Within HSE, Au4HfMn (101) [P4/mmm, tetragonal] (9.6 Å thick) is found to have a density of states within about 0.2 eV of the Fermi level of 0.361 states/eV per atom, a spin polarisation near the Fermi level of -6.47 % and a largest spin moment on one atom of 4.514 μB.
CGe3 [Imm2, orthorhombic] was studied in GFN1-xTB (tight binding), where its Vickers hardness (empirical estimate) equals 7.557 GPa, its longitudinal speed of sound in a polycrystal equals 5.606 km/s, its transverse speed of sound in a polycrystal equals 3.088 km/s and its elastic Debye temperature equals 389.6 K.
Br6Cs2Ta (110) [Fm-3m, cubic] (15.1 Å thick) was studied in HSE12s, where its work function equals 3.93 eV.
A neutral S vacancy (site 2 of 3) in Li5AlS4 [P21/m] (40-atom cell, from the pure elements) was studied in r²SCAN, where its defect formation energy equals 4.24 eV.
IrNiSi [F-43m, cubic] was studied in GGA-PBEsol (remark: without LO-TO splitting), where its top optical phonon equals 407 cm⁻¹.
Within GGA-PBEsol, Hf substituting for Sc in ScNiZn4 [Pmma] (1 in 4) is found to have a density of states within about 0.4 eV of the Fermi level of 0.477 states/eV per atom.
Within LDA, LiCu2TaSe2S2 [P2] is found to have a calculated band gap of 1.63 eV.
Within r²SCAN, Sn3Ge3Si [Cm] is found to have a density of states within about 0.4 eV of the Fermi level of 0.049 states/eV per atom.